The (10-10) facet of InPt2Ca in P6_3/mmc (d_slab = 7.9 Å) was studied in mBEEF (remark: doubtful), where its density of states within about 0.2 eV of the Fermi level equals 0.421 states/eV per atom.

A neutral selenium vacancy defect (VSe) (site 1 of 3) in Nb2PdSe6 in C2/m (45-atom cell, chemical potentials of the pure elements) was studied in r2SCAN+D3(BJ), where its formation energy equals 2.7 eV.

Within r2SCAN+SOC, RhLaAsF in P4/nmm is found to have a volume of 18 Å³ per atom.

Within PET-OMat-S (machine-learned potential), Cu4PdPt5 in P4/mmm is found to have a formation energy of -0.1 eV per atom.

A neutral selenium vacancy defect (VSe) (site 1 of 2) in In4SbSe3 in I4/mmm (32 atoms per supercell) was studied in DFT (r2SCAN), where its density of states within about 0.4 eV of the Fermi level equals 0.288 states/eV per atom.

PtFeSc2 in P4/mmm was studied in r2SCAN+rVV10, where its volume equals 16 Å³ per atom.

Within r2SCAN+D4, a neutral mercury antisite on the cadmium site (HgCd) (site 1 of 2) in ordered Cd0.75Hg0.25Se in Pmc2_1 (32-atom cell, chemical potentials of the pure elements) is found to have a formation energy of 1.0 eV.

Within DFT (PBEsol), Co6PdFe2 in C2/m is found to have a volume of 11 Å³ per atom.

Within vdW-DF3-opt2, a (100) film of dicobalt nitride (ca. 8 Å thick) is found to have a density of states within about 0.2 eV of the Fermi level of 1.081 states/eV per atom.

Within hybrid DFT (HSE06), the (001) surface of MgCd4O5 in I4/mmm (11.5 Å film) is found to have a surface energy of 0.5 J/m².

Within DFT (r2SCAN), the (0 1 0) facet of PdIrSi2 in P2_1/m (d_slab = 10.5 Å) is found to have a density of states within about 0.2 eV of the Fermi level of 0.341 states/eV per atom.

Y3Pd2Al in P4/mmm was studied in DFT (PBEsol), where its formation energy equals -0.7 eV per atom.

The (1 0 1) facet of Al5Ni4Rh in P4/mmm (d_slab = 8.5 Å) was studied in SG4 (remark: doubtful: it includes the strain energy of another functional's geometry), where its surface energy equals 2.6 J/m².

Within DFT (PBEsol), RhMg2Sr in Cmcm is found to have a density of states within about 0.2 eV of the Fermi level of 0.499 states/eV per atom, a shear modulus (Hill average) of 24.93 GPa, a Young's modulus (Hill average) of 62.54 GPa, a Poisson's ratio (Hill average) of 0.255, a longitudinal speed of sound in a polycrystal of 4.252 km/s and a transverse speed of sound in a polycrystal of 2.440 km/s.

A neutral cobalt vacancy defect (VCo) in CoIr2Mo in Amm2 (32-atom cell, chemical potentials of the pure elements) was studied in MACE-MPA-0 (machine-learned potential), where its formation energy equals 2.0 eV.

Within r2SCAN+D3(BJ)-ATM+SOC, Rb substituting for K in C14 Laves phase KAg2 (1 in 12) is found to have a density of states within about 0.4 eV of the Fermi level of 0.291 states/eV per atom.